crystal; system; method; remark; log10(k_f/s⁻¹) at 200 °C; log10(k_f/s⁻¹) at 300 °C; log10(k_f/s⁻¹) at 400 °C; log10 of the backward rate constant in site⁻¹ s⁻¹ at 300 °C and unit coverages
reaction Ru(acac)2(CO)* → Ru(acac)2* + CO* on Ru(0001); acac: acetylacetonate; harmonic transition-state theory on optB88-vdW//rev-vdW-DF2; the same calculation in rev-vdW-DF2 missed its lab check on barriers; 9.1; 9.9; 10.4; 9.8